Computed values

When ZrO2 (monoclinic, P21/c) with an overall Al cation-site occupancy of 12.5%, a compensating O-site vacancy fraction of 3.12% and dopants filling in sequence consecutive cation planes parallel to the polar phase's ac plane (variable-cell relaxation to zero stress, Zr28Al4O62 supercell) is calculated with r2SCAN+rVV10 (remark: the monoclinic phase is strongly distorted), the mean static permittivity (at fixed strain) is 18.4, the lowest principal static permittivity (at fixed strain) is 15.9, the middle principal static permittivity (at fixed strain) is 18.6 and the highest principal static permittivity (at fixed strain) is 20.6.

When cation–anion codoped Pca2₁ HfO2 (V on 6.25% of cation sites, N on 3.12% of anion sites) (zero stress, one Hf30V2O62N2 special quasirandom structure (SQS)) is calculated with DFT-HSE06, the mean static permittivity (at fixed strain) is 22.6, the static permittivity along the long axis a (at fixed strain) is 19.6, the static permittivity along b (at fixed strain) is 23.8 and the static permittivity along the polar axis c (at fixed strain) is 24.4.